DFT results

Calculations on Li$_{3}$PO$_{2}$S$_{2}$ (space group P2$_{1}$/c, #14) (gap: G0W0) with the Bethe-Salpeter equation (on r²SCAN's bands, from G0W0's gap) yield a theoretical lowest dipole-allowed excitonic transition energy (using the G_0W_0 gap) of 5.21 eV.
With the Bethe-Salpeter equation (on r²SCAN's bands, from G0W0's gap), we obtain for Be$_{2}$Rb$_{2}$O$_{3}$ (space group C2/c, #15) (gap: G0W0) a theoretical lowest dipole-allowed excitonic transition energy (using the G_0W_0 gap) of 5.32 eV.
Calculations on BaCaAs2O7 (space group P-1) (gap: G0W0) with the Bethe-Salpeter equation (on r²SCAN's bands, from G0W0's gap) yield a theoretical lowest dipole-allowed excitonic transition energy (using the G_0W_0 gap) of 6.34 eV.
Calculations on Cs$_{2}$H$_{6}$TeO$_{6}$Cl$_{2}$ (space group P2$_{1}$/c, #14) with the Bethe-Salpeter equation (on r²SCAN's bands, from G0W0's gap) yield a theoretical lowest dipole-allowed excitonic transition energy (using the G_0W_0 gap) of 5.82 eV.
With the Bethe-Salpeter equation (on r²SCAN's bands, from G0W0's gap), we obtain for Sb$_{2}$S$_{3}$ (space group Fdd2, #43) (gap: G0W0) a theoretical lowest dipole-allowed excitonic transition energy (using the G_0W_0 gap) of 2.92 eV.
With the Bethe-Salpeter equation (on r²SCAN's bands, from G0W0's gap), we obtain for SrNb2O6 (space group Pbcn) (gap: G0W0) a theoretical lowest dipole-allowed excitonic transition energy (using the G_0W_0 gap) of 4.84 eV.
Calculations on CsMgF3 (space group Pm-3m) (gap: G0W0) with the Bethe-Salpeter equation (on r²SCAN's bands, from G0W0's gap) yield a theoretical lowest dipole-allowed excitonic transition energy (using the G_0W_0 gap) of 10.27 eV.
With the Bethe-Salpeter equation (on r²SCAN's bands, from G0W0's gap), we obtain for Sr5(PO4)3F (space group P63/m) (gap: G0W0) a theoretical lowest dipole-allowed excitonic transition energy (using the G_0W_0 gap) of 8.07 eV.
With the Bethe-Salpeter equation (on r²SCAN's bands, from G0W0's gap), we obtain for WSnO$_{4}$ (space group I4$_{1}$/a, #88) (gap: G0W0) a theoretical lowest dipole-allowed excitonic transition energy (using the G_0W_0 gap) of 3.29 eV.
Calculations on Ca$_{4}$Sr$_{2}$N$_{3}$Cl$_{3}$ (space group P$\bar{3}$m1, #164) with the Bethe-Salpeter equation (on r²SCAN's bands, from G0W0's gap) yield a theoretical lowest dipole-allowed excitonic transition energy (using the G_0W_0 gap) of 3.21 eV.
Calculations on delta-AlLiO$_{2}$ with the Bethe-Salpeter equation (on r²SCAN's bands, from G0W0's gap) yield a theoretical lowest dipole-allowed excitonic transition energy (using the G_0W_0 gap) of 9.38 eV.
Calculations on Ba3MgTa2O9 (space group P-3m1) (gap: G0W0) with the Bethe-Salpeter equation (on r²SCAN's bands, from G0W0's gap) yield a theoretical lowest dipole-allowed excitonic transition energy (using the G_0W_0 gap) of 5.16 eV.
Calculations on K2TiO3 (space group Cmcm) (gap: G0W0) with the Bethe-Salpeter equation (on r²SCAN's bands, from G0W0's gap) yield a theoretical lowest dipole-allowed excitonic transition energy (using the G_0W_0 gap) of 4.53 eV.
Calculations on P$_{8}$O$_{19}$ (space group Pm, #6) (gap: G0W0) with the Bethe-Salpeter equation (on r²SCAN's bands, from G0W0's gap) yield a theoretical lowest dipole-allowed excitonic transition energy (using the G_0W_0 gap) of 7.48 eV.
With the Bethe-Salpeter equation (on r²SCAN's bands, from G0W0's gap), we obtain for RbSb(PF<sub>6</sub>)F<sub>3</sub> (space group R3m) (gap: G0W0) a theoretical lowest dipole-allowed excitonic transition energy (using the G_0W_0 gap) of 7.31 eV.
With the Bethe-Salpeter equation (on r²SCAN's bands, from G0W0's gap), we obtain for olivine Mg$_{2}$SiO$_{4}$ a theoretical lowest dipole-allowed excitonic transition energy (using the G_0W_0 gap) of 8.14 eV.